Computed values

La2S2Te (P-3m1) by DFT (PBEsol) → lowest ω_opt(Γ) (< 0 if imaginary) 77.66 cm⁻¹, directionally averaged lattice thermal conductivity κL at 300 K 4.795 W m⁻¹ K⁻¹, phonon thermal conductivity perpendicular to the c-axis at 300 K 4.535 W m⁻¹ K⁻¹, κL along the c axis at 300 K 5.316 W m⁻¹ K⁻¹, direction-averaged lattice contribution to the thermal conductivity at 300 K with every element isotopically pure 4.863 W m⁻¹ K⁻¹
Cu3Ti5 (P-4m2) by DFT (PBEsol) → lowest ω_opt(Γ) (< 0 if imaginary) 113.5 cm⁻¹
ZnPt2In (Pmm2) by PET-OMat-S (machine-learned potential) → lowest ω_opt(Γ) (< 0 if imaginary) 42.14 cm⁻¹
ordered MoS0.5SeTe0.5 (P3m1) by rVV10 → lowest ω_opt(Γ) (< 0 if imaginary) 23.99 cm⁻¹
CsCl-type CoSi (Pm-3m), -0.75% biaxial strain in the (001) plane by PET-OMat-S (machine-learned potential) → lowest ω_opt(Γ) (< 0 if imaginary) 262.6 cm⁻¹
D03 Fe3Ge by DFT (r2SCAN) → lowest ω_opt(Γ) (< 0 if imaginary) 196.8 cm⁻¹
Ni2Pd2V (C2/m) by DFT (PBEsol) → lowest ω_opt(Γ) (< 0 if imaginary) 159.4 cm⁻¹
ordered BeSn0.5Ge0.5As2 (I-4), +2% (001) biaxial strain, out-of-plane dimension fixed by hybrid DFT (HSE06) → lowest ω_opt(Γ) (< 0 if imaginary) 95.69 cm⁻¹